According to transition-state theory on r2SCAN+rVV10, the reaction C2H5S* → C2H5* + S* at a full inhibitor layer of diethyl sulfide (bound by Et2S → C2H5S* + C2H5*; 2.7 per nm²) on bare W(110) slab (supercell area of 1.48 nm²) (remark: this method missed its lab check on layers' densities and losses; the products may lie far above their lowest places; with estimated vibrations) has a log10 of the rate constant of the reverse reaction in s⁻¹ at 250 °C of 2.0.
According to transition-state theory on r2SCAN+rVV10, the reaction WCl5 → WCl* + Cl* + Cl* + Cl* + Cl* on bare Mo(110) slab (1.12 nm² slab cell, gas phase at 10 Pa) (remark: this method missed its lab check on sticking probabilities; an upper limit; no saddle was found) has a log₁₀ of the net reaction rate per surface site (s⁻¹) at 150 °C, side reactions ignored of 4.1, a log₁₀ of the net reaction rate per surface site (s⁻¹) at 250 °C, side reactions ignored of 4.1, a log₁₀ of the net reaction rate per surface site (s⁻¹) at 350 °C, side reactions ignored of 4.0 and a log₁₀ of the net reaction rate per surface site (s⁻¹) at 450 °C, side reactions ignored of 4.0.
According to transition-state theory on rev-vdW-DF2//r2SCAN+rVV10, the reaction Hf(MeCp)2Me(OMe) → Hf(MeCp)2(OMe)* + Me* (Hf(MeCp)2Me(OMe) = methoxo(methyl)bis(methylcyclopentadienyl)hafnium) on amorphous HfO2 with 6.7 F per nm² (1.19 nm² cell, gas at 10 Pa) (remark: this method missed its lab check on sticking probabilities; a lower path may exist; crowded by its periodic images; one patch of a glass that a learned potential made; the slab has a lower form) has a log k (base 10, k in s⁻¹) for the surface reaction from the adsorbed state at 250 °C of 5.1.
According to transition-state theory on optB88-vdW//r2SCAN+rVV10, the reaction O-H* + Hf(NMe2)4 → O-Hf(NMe2)3* + HNMe2 (Hf(NMe2)4 = tetrakis(dimethylamido)hafnium) at a full inhibitor layer of bis(dimethylamino)dimethylsilane (bound by SiMe2(NMe2)2 + H* → SiC4H12N* + C2H7N; 2.0 per nm²) on a-MoO₃ with 4.1 OH/nm² (Mo native oxide model) (1.46 nm² slab cell, gas phase at 10 Pa) (remark: not checked against measurements; from a constrained structure, not a true saddle; one patch of a glass that a learned potential made; the true top may be higher; with estimated vibrations) has a log10 of the reaction probability at 250 °C of 0.0.
At the r2SCAN+rVV10 level, the reaction Zr(NMe2)4 → Zr(NMe2)3* + NMe2* (Zr(NMe2)4 = tetrakis(dimethylamido)zirconium) at a full inhibitor layer of butanethiol (bound by BuSH + OH* → C4H9S* + H2O; 3.0 per nm²), less one molecule per cell, on hydroxylated monoclinic ZrO₂ (1̄11) surface with a bridging OH density of 4.5 nm⁻² (supercell area of 1.33 nm²) (remark: not checked against measurements; a lower path may exist; the top may be a constrained point on the way into the layer; the top of the way in, as none of the reaction's own was located) shows a saddle-point energy relative to the isolated reactants of -0.85 eV and a ΔE_TS, inhibited minus uninhibited surface, each at its best site of 0.79 eV.
At the transition-state theory on optB88-vdW//r2SCAN+rVV10 level, the reaction CoCp(CO)2 → Co(C5H5)(CO)* + CO* (CoCp(CO)2 = dicarbonyl(cyclopentadienyl)cobalt) at a full inhibitor layer of butanethiol (bound by BuSH → C4H9S* + ½ H2; 6.1 per nm²), less one molecule per cell, on bare Cu(111) slab (1.48 nm² slab cell, gas phase at 10 Pa) (remark: not checked against measurements; the top may be a constrained point on the way into the layer; with estimated vibrations) shows a log k (base 10, k in s⁻¹) for the surface reaction from the adsorbed state at 250 °C of -5.6.
At the rev-vdW-DF2//r2SCAN+rVV10 level, HfCl4 adsorbed on a full inhibitor layer of (dimethylamino)trimethylsilane (bound by SiMe3(NMe2) → SiC5H14N* + ½ H2; 1.9 per nm²) on bare Ir(111) (1.59 nm² cell) (remark: not checked against measurements; the inhibitors move aside, over an unknown barrier) shows an adsorption energy of the intact molecule, negative when bound of -0.73 eV.
According to transition-state theory on rev-vdW-DF2//r2SCAN+rVV10, the reaction Mo(CO)3(cht·H)* + H2 → Mo(CO)2(cht·H)(H2)* + CO on amorphous WO3 with 4.1 OH per nm² (a model of tungsten's native oxide), carrying the product of O-H* + Mo(cht)(CO)3 → O-Mo(CO)3(cht·H)* (1.46 nm² slab cell, gas phase at 10 Pa) (remark: not checked against measurements; one patch of a glass that a learned potential made; the precursor's own reaction is doubtful; with estimated vibrations) has a log k (base 10, k in s⁻¹) for the surface reaction from the adsorbed state at 250 °C of -2.3.